crystal  symmetry  case  functional  remark  result
Si0.5Ge0.5(100), with OH on each dimer's Si and H on its Ge, on alternate sides of the row  -  reaction OH* + aniline → NHPh* + H2O, 1.22 nm² of surface per supercell  rev-vdW-DF2//r2SCAN+rVV10  r2SCAN+rVV10 missed its lab check on barriers; one random arrangement of the alloy  energy barrier with respect to the adsorbed state 1.44 eV; apparent activation energy relative to the separated reactants 0.71 eV
SOF → SF + O (gas phase)  -  -  B2GP-PLYP-D3(BJ)//ωB97X-D3(BJ)  not checked against measurements  dissociation energy at 0 K 5.28 eV
(2×2)-O/Ru(0001) (0.25 ML, hcp hollow)  -  C atom (bonded to N and 2 C; 2.8 Å above the adsorbate-free surface's top heavy atom) of intact adsorbed benzotriazole, at a coverage of 0.99/nm²  PBEsol ΔSCF on r2SCAN+rVV10 geometries  its lab check passed, but had no case like this  C 1s core-electron binding energy (CEBE) from EF on a scale anchored to one measured line 285.79 eV
cubic BAs  F-43m  Sn on B's site, charge +1, no free-carrier scattering, 1e20 defects/cm³  PBEsol (partly with r2SCAN force constants) + T-matrix and Boltzmann transport  the same calculation in r2SCAN missed its lab check on dopants that give free carriers; from a small supercell, whose images affect the defect strongly  κL (300 K, defect mass perturbation only) 149 W/m·K; lattice thermal conductivity κL at 300 K including only the force-constant perturbation of the defect 196 W/m·K
Al(N(CH3)3) adsorbed on W(110)  -  -  r2SCAN+rVV10//rev-vdW-DF2  the same calculation in rev-vdW-DF2 missed its lab check  formation energy relative to Al(s), CH4(g), NH3(g) and H2(g) 0.50 eV
aluminum (110) surface, bare before adsorption, with 6.7 × 10¹⁴ I atoms/cm² adsorbed  -  periodic surface cell, 0.90 nm² in area  r2SCAN+rVV10  from a provisional projection  ICOHP_avg,before of retained Al–Al back bonds for surface Al that ends up bonded to 1 added I -2.21 eV; mean ICOHP of remaining aluminum–aluminum back bonds after the modification at surface Al attached to 1 added I -2.03 eV
monoclinic HfO2  P21/c  Si on Hf's site next to interstitial N, charge -1, on the O site with 4 Hf at 2.14 to 2.25 Å, atom: N with 1 O at 1.45 Å, 1 Si at 1.76 Å and 2 Hf at 2.22 to 2.57 Å, part of the defect  HSE06 ΔSCF on r2SCAN geometries  such values missed their lab check  N 1s binding energy minus that of nitrogen substituting for oxygen in charge state -1 2.65 eV
otherwise H-covered Si(001)-2×1  -  band of the Si-Si stretch of SiH2 bonded to Cl and Si (mixed with the motion of the slab's own bonds; one mode per cell) at the reacting site after the step SiH2Cl2(g) → SiH2Cl* + Cl* (at the two atoms of one dimer (bare Si and bare Si)), 2.4 nm² cell  r2SCAN+rVV10  not checked against measurements; this method's intensities are noisy on Si and Ge, and weak ones by twofold or more; the product may have lower forms  infrared intensity per cell for polarization perpendicular to the surface 1.0 km/mol
the aqueous oxidation of the Si-H bond of SiH(GeH3)2-H (a cluster model of SiGe) by H2O2  -  3 further explicit waters, etchant at 1 mol/L, multistep oxidation  B3LYP-D4/C-PCM  this method missed its lab check  increase in Gibbs energy at 25 °C across the pair of points setting the barrier in ωB97M-V 137.9 kJ/mol
the gas-phase reaction AlH(CH3)Cl → Al(CH3) + HCl  -  -  optB88-vdW//PBE0-D3(BJ)  the same calculation in ωB97M-V missed its lab check  molar enthalpy of reaction at 298 K 265.4 kJ/mol
low quartz (SiO2)  -  Os_Si, most stable geometry for each charge state  HSE06  not checked against measurements  ΔV_rel (q = -1, EF = EV) 14.6 Å^3; trace of the relaxation volume tensor for q = -1, EF at the CBM -2.2 Å^3
an isolated pair of neutral Be and B atoms  -  lowest electronic state found, head-on collision, by centre-of-mass energy  scalar-relativistic r2SCAN  not checked against measurements  distance of closest approach at 1000 eV 0.1445 Å; distance of closest approach at 3000 eV 0.0666 Å
bare Ru(0001) versus hydroxylated wurtzite ZnO(0001), with 5.6 bridging OH per nm²  -  initial uptake of RuO4 with no inhibitor, precursor pressure of 10 Pa  transition-state theory on optB88-vdW//r2SCAN+rVV10 (no better than guessing on published processes)  r2SCAN+rVV10 missed its lab check on sticking probabilities; first steps on ideal surfaces, not a film's selectivity; the limits are for a further step that takes 1 s or no time; this approach missed its lab check on selectivity; uptake on Ru(0001) may be too high; uptake on ZnO is rough  lower bound on log10 of the ratio of uptake rates, Ru(0001) to ZnO, at 150 °C 0.0; lower bound on log10 of the ratio of uptake rates, Ru(0001) to ZnO, at 250 °C 0.0; lower bound on log10 of the ratio of uptake rates, Ru(0001) to ZnO, at 350 °C 0.0; upper limit of log10 of the uptake rate on Ru(0001) over that on ZnO at 150 °C 6.4; upper limit of log10 of the uptake rate on Ru(0001) over that on ZnO at 250 °C 8.4; upper limit of log10 of the uptake rate on Ru(0001) over that on ZnO at 350 °C 9.7
intermediate formed when MoF6 undergoes gas-phase ligand exchange with AlH(CH3)2 to yield MoHF5 and Al(CH3)2F  -  total spin 0, having both the existing and the new bonds  PBE0-D3(BJ)//ωB97X-D3(BJ)  not checked against measurements  relative enthalpy at 298 K (vs. separated reactants) -118.0 kJ/mol
amorphous In-Ga-Zn-O (In:Ga:Zn = 1:1:4)  -  Zn atom (bonded to 3 O; to 4 O without the defect; 3.74 Å from the defect) at interstitial H (charge -1; as a hydroxyl; nearest metals Ga at 2.5 Å, In at 2.5 Å, In at 2.6 Å, In at 2.7 Å and Zn at 2.8 Å)  r2SCAN  such values missed their lab check; a learned potential made the glass; it may ionize in a larger cell; metals trap two of the electrons, and in HSE06 such forms are almost never as stable as charge +1; includes a lasting rearrangement of the glass  zinc-67 quadrupolar coupling C_Q 53.2 MHz; quadrupolar asymmetry parameter ηQ 0.19
antimony atom replacing sulfur in a free-standing 1T-SnS2 monolayer  -  -  rev-vdW-DF2  not checked against measurements  ΔHf for q = 0 with solid Sb and α-S as reservoirs 2.12 eV